DFT results

Crystal  Space group  Case  Theory  Remark  Result
CsI2  C2/m  -  DFT (PBEsol)  -  computed electronic band gap 1.23 eV
Sr2Ir2Sn  C2/c  -  MS0  doubtful: it includes the strain energy of another functional's geometry  formation energy -0.40 eV per atom
ScTa2Ru (010)  Immm  6.7 Å film  DFT-LDA  doubtful: it includes the strain energy of another functional's geometry  surface formation energy 2.66 J m-2
NbMo3  Fm-3m  (110) surface, 11.2 Å film  DFT-LDA  doubtful  electronic density of states near the Fermi level (within about 0.2 eV) 0.787 states/eV per atom
Cs2In2As2O (010)  C2/m  8.7 Å film  HSEsol  -  computed electronic band gap 1.45 eV
Al5Ga3Ge4O20  P1  -  OFR2  doubtful: it includes the strain energy of another functional's geometry  formation energy -2.28 eV per atom
Rh7Co2  P-31m  V(Co) (q = 0) defect, 27-atom cell, Rh-rich  PET-OMat-S (machine-learned potential)  not the ground state  defect formation energy 1.92 eV
NbIr3  Pm-3m  -  DFT (PBEsol)  -  computed electronic band gap 0.00 eV
silver(II) sulfate (100)  I-4  8.8 Å film  HSEsol  doubtful: it includes the strain energy of another functional's geometry  surface formation energy 0.14 J m-2
Cu2CdSiTe4  Pmn21  -  r2SCAN meta-GGA  -  cell volume per atom 28.0 Å³ per atom
ordered GaTe0.5S0.5  P-3m1  -  HSE06+D3  -  a-axis lattice constant 3.837 Å; lattice parameter c 16.34 Å; D_calc 4.768 g cm⁻³; mean nearest-neighbor separation 2.465 Å; average interlayer spacing 8.169 Å
U2Pt2In  P4/mbm  (100) surface, 7.7 Å film  HSE06 hybrid DFT  not the ground state  electronic density of states near the Fermi level (within about 0.2 eV) 0.648 states/eV per atom; spin polarization near the Fermi level 16.71 %; highest spin magnetic moment among all atomic sites 2.585 μ_B
La3PuBr12  P-6  -  BEEF-vdW  doubtful: it includes the strain energy of another functional's geometry  mixing enthalpy with respect to P63/m PuBr3 and P63/m LaBr3 3.737 meV per atom
MgTiPd  P4/nmm  neutral Mg vacancy, 54-atom cell  r2SCAN meta-GGA  -  electronic density of states near the Fermi level (within about 0.4 eV) 0.532 states/eV per atom
YPt2Ge2  P4/nmm  -  r²SCAN+SOC  doubtful: it includes the strain energy of another functional's geometry  formation energy -0.92 eV per atom
NaBa3Nb2O9  P-3m1  F substituting for O (next to 2 Nb), 1 in 18  r2SCAN meta-GGA  -  a-axis lattice constant 5.889 Å; lattice parameter c 7.331 Å; mean dopant–neighbour distance over the 2 closest atoms 2.301 Å; relative change in mean atomic volume 0.510 %